Calculated properties

Calculations on MnSnF6 (space group #149) with r²SCAN+U yield a mean Bader charge on manganese atoms of 1.70 e, a mean Bader charge on tin atoms of 2.86 e and a mean Bader charge on fluorine atoms of -0.76 e. With r²SCAN+rVV10, we obtain for silver dicyanamide (space group #152) a mean Bader charge on silver atoms of 0.67 e, a mean Bader charge on carbon atoms of 1.84 e and a mean Bader charge on nitrogen atoms of -1.45 e.